Computed values

Formula, Space group, Functional, Magnetization M [μ_B/atom]
LiNiCdIn, F-43m, DFT (r2SCAN), 0.00
Mn2Ni4GaAl, P4/mmm, DFT (r2SCAN), 1.20